DFT results

compound  symmetry  system  functional  result
MoRuSi  P-6m2  on the lattice of MoRuGe  HSE06 hybrid DFT  DOS within ~0.2 eV of EF 0.247 states/eV per atom; average vF 6.969 10⁵ m/s
Cr3NbC4  Pm-3m, no. 221  -1% biaxial strain in the (001) plane  r2SCAN meta-GGA  DOS within ~0.2 eV of EF 0.541 states/eV per atom; spin polarization near EF 78.05 %; largest on-site spin moment 2.125 Bohr magnetons
SnNbZrS6  P3m1, no. 156  -  rev-vdW-DF2  DOS within ~0.2 eV of EF 0.308 states/eV per atom
TaC  P-62m, no. 189  -3% biaxial strain in the (10-10) plane, other dimensions held  r2SCAN meta-GGA  DOS within ~0.2 eV of EF 0.579 states/eV per atom; total energy per atom referenced to zero strain 47.08 meV/atom; average in-plane stress (tensile positive) -21.92 GPa